{"compound": "one niobium atom on an unsupported 1H-MoTe2 monolayer with a pair of tellurium vacancies stacked directly above one another in the two faces", "method": "RPBE on r²SCAN+rVV10 geometries", "remark": "the same calculation in r2SCAN+rVV10 missed its lab check", "E_bind at the most favourable binding site, free-atom reference, positive when bound [eV]": 5.26, "energy of the transition state for crossing the sheet, with the free atom as zero [eV]": -4.36, "ΔE_min (ref. adatom on pristine sheet) [eV]": -3.56, "energy change from an adatom on the pristine sheet to the transition state for crossing the sheet [eV]": -2.66}
{"compound": "AlRu", "space_group": "Pm-3m, cubic", "system": "H_i-O_i defect pair, CsCl structure, 108-atom host supercell", "method": "PBEsol on rescaled r²SCAN geometries", "remark": "not checked against measurements", "binding energy of the lowest-energy configuration found (positive = attractive) [eV]": 0.015}
{"compound": "Ru", "space_group": "P63/mmc, hexagonal", "system": "complex of an interstitial O atom and a substitutional P_Ru defect, supercell size: 96 sites", "method": "RPBE on rescaled r²SCAN geometries", "remark": "not checked against measurements", "binding energy of the lowest-energy configuration found (positive = attractive) [eV]": 1.320}
{"compound": "Mo", "space_group": "Im-3m, cubic", "system": "F–F complex, with each F sitting off-centre in its own Mo vacancy,, supercell of 108 sites, the two F 2.20 Å apart on sites 2.73 Å apart, no host atom adjacent to both, 3 Mo around each", "method": "r2SCAN", "remark": "this method missed its lab check on indium's pairs in Cu and Ag; may include binding to the vacancy beside F; the interaction reaches far, so further shells and periodic images may matter", "binding energy of the complex (positive if association is favoured) [eV]": 1.517}
{"compound": "Cu", "space_group": "Fm-3m", "system": "V-O pair (V on Cu's site and interstitial O), 108-site supercell, 4.09 Å apart, sharing 1 host neighbour, O beside 6 Cu", "method": "RPBE on rescaled r²SCAN geometries", "remark": "not checked against measurements", "binding energy of the complex (positive if association is favoured) [eV]": 0.035}
{"compound": "Al", "space_group": "Fm-3m", "system": "Ti-B pair (Ti on Al's site and interstitial B), 108-site supercell, 2.18 Å apart, sharing 4 host neighbours, B beside 5 Al", "method": "PBEsol on rescaled r²SCAN geometries", "remark": "not checked against measurements; the interaction reaches far, so further shells and periodic images may matter", "binding energy of the complex (positive if association is favoured) [eV]": 0.297}
{"compound": "one Cd atom on free-standing monolayer 1H-MoTe2 with O in place of one Te of the upper face", "method": "RPBE on r²SCAN+rVV10 geometries", "remark": "the same calculation in r2SCAN+rVV10 missed its lab check", "E_bind at the most favourable binding site, free-atom reference, positive when bound [eV]": -0.16, "energy of the transition state for crossing the sheet, with the free atom as zero [eV]": 3.52, "ΔE_min (ref. adatom on pristine sheet) [eV]": 0.02, "energy change from an adatom on the pristine sheet to the transition state for crossing the sheet [eV]": 3.38}
{"compound": "one Nb atom on free-standing monolayer 1H-MoS2 with three empty S columns about one ring", "method": "r²SCAN+rVV10", "remark": "this method missed its lab check", "E_bind at the most favourable binding site, free-atom reference, positive when bound [eV]": 7.04, "energy of the transition state for crossing the sheet, with the free atom as zero [eV]": -4.65, "energy at the most stable site relative to bulk Nb [eV]": -0.27, "energy relative to bulk Nb at the transition state for passing through [eV]": 2.12, "ΔE_min (ref. adatom on pristine sheet) [eV]": -4.38, "energy change from an adatom on the pristine sheet to the transition state for crossing the sheet [eV]": -1.99}